Simulation summary

According to r²SCAN with HSE06 band edges, a native bismuth interstitial in Bi2Si3O9 (space group #176) (remark: further charges may be stable) has an E_ZPL (hole capture, initial charge +2) of 2.61 eV, a relaxation energy for hole capture in charge state +2 of 1.33 eV, a luminescence band maximum for radiative capture of a hole by the defect with charge +2 of 1.28 eV and a luminescence band width at 300 K for capture of a hole by the defect with charge +2 of 0.73 eV.
According to r2SCAN meta-GGA, a (010)-oriented surface of Mo2B3 (space group #63) (top layer Mo, then B) has a surface energy per unit area of 2.57 J m-2.